Calculated properties

Ni2AuSn4 [R-3m], +3.6% biaxial strain in the (11-20) plane, other dimensions held | r²SCAN | mean distance to the nearest neighbour: 2.692 Å | shortest distance from Au to its first shell of neighbours: 2.742 Å | longest distance from Au to its first shell of neighbours: 2.955 Å
LiSeAsS [Cm], +1% biaxial strain in the (100) plane, other dimensions held | HSE06 | mean distance to the nearest neighbour: 2.364 Å | shortest distance from S to its first shell of neighbours: 2.177 Å | longest distance from S to its first shell of neighbours: 2.177 Å
Ti2P2O9 [P21/c], +1.6% uniaxial strain along [010], other dimensions held | HSE06 | mean distance to the nearest neighbour: 1.584 Å | shortest distance from Ti to its first shell of neighbours: 1.706 Å | longest distance from Ti to its first shell of neighbours: 1.978 Å
OsSn2 [I4/mcm], +3% uniaxial strain along [100], other dimensions held | r²SCAN | mean distance to the nearest neighbour: 2.827 Å | shortest distance from Os to its first shell of neighbours: 2.827 Å | longest distance from Os to its first shell of neighbours: 2.877 Å
Al2Te5 [C2/c, monoclinic], in the In2Te5 lattice | rVV10 | mean distance to the nearest neighbour: 2.718 Å | mean distance from the Al site to its 4 nearest neighbours: 2.720 Å
Mg4Sc5Ni [P4/mmm], +2% uniaxial strain along [001], other dimensions held | r²SCAN | mean distance to the nearest neighbour: 3.072 Å | shortest distance from Sc to its first shell of neighbours: 2.728 Å | longest distance from Sc to its first shell of neighbours: 3.296 Å
LiSr2AgP2 [P-6m2, hexagonal], in the LiBa2AgP2 lattice | PBEsol | mean distance to the nearest neighbour: 2.839 Å | mean distance from the Sr site to its 12 nearest neighbours: 3.375 Å
Cu2CdGeTe4 [I-42m], +1.5% shear strain between [110] and [001] | r²SCAN | mean distance to the nearest neighbour: 2.611 Å | shortest distance from Cd to its first shell of neighbours: 2.838 Å | longest distance from Cd to its first shell of neighbours: 2.844 Å
In6GaBi [P4/mmm, tetragonal], +3% (100) biaxial strain, out-of-plane dimension fixed | r²SCAN | mean distance to the nearest neighbour: 3.300 Å | shortest distance from Ga to its first shell of neighbours: 3.244 Å | longest distance from Ga to its first shell of neighbours: 3.483 Å
C2CuN2Se2 [P2_1/c, monoclinic], in the C2HgN2Se2 lattice | r2SCAN+D3(BJ) | mean distance to the nearest neighbour: 1.520 Å | mean distance from the Cu site to its 4 nearest neighbours: 2.541 Å
B2 PdAl [Pm-3m], +1.6% biaxial strain in the (001) plane, other dimensions held | r²SCAN | mean distance to the nearest neighbour: 2.671 Å | shortest distance from Al to its first shell of neighbours: 2.671 Å | longest distance from Al to its first shell of neighbours: 2.671 Å
La6O6SeS2 [P-31m, trigonal], in the Yb6O6SeS2 lattice | r²SCAN | mean distance to the nearest neighbour: 2.342 Å | mean distance from the La site to its 4 nearest neighbours: 2.255 Å